Simulation summary

## GeSi2N4 [P2_1/m]
PBE0@PBE results
theoretical energy gap: 5.82 eV

## α-ZrNI [Pmmn]
PBE0@PBE results
theoretical energy gap: 3.15 eV

## SnSi3CGe3 [Cm]
DFT (PBE) results
remark: doubtful: it includes the strain energy of another functional's geometry
formation energy: 0.19 eV/atom

## (100) Ag2InGaSe4 surface [I-4], film 6.0 angstroms in thickness
DFT (PBEsol) results
surface energy per unit area: 0.58 J m⁻²